First-principles data

ZnInGaO4 in R3m, N on O's site, ordered model, (3 Ga + 1 Zn)-coordinated O site, neutral, 1 unpaired electron, 1e20 defects/cm³ by HSE06 (partly with r²SCAN force constants) + T-matrix and Boltzmann transport (remark: the same calculation in r2SCAN missed its lab check; leaves out scattering by the defect's spin or reorientation; the real, disordered material conducts heat much less well) => mean defect-induced phonon scattering rate at 2 THz 0.52 ns⁻¹
β-Ga2O3 in C2/m, Si on O's site, threefold (two tetrahedral Ga neighbors) O site, neutral, Si relaxed off the site, 1e20 defects/cm³ by PBEsol (partly with r²SCAN force constants) + T-matrix and Boltzmann transport (remark: the same calculation in r2SCAN missed its lab check; the longest shear waves are probably too slow) => mean defect-induced phonon scattering rate at 1 THz 0.69 ns⁻¹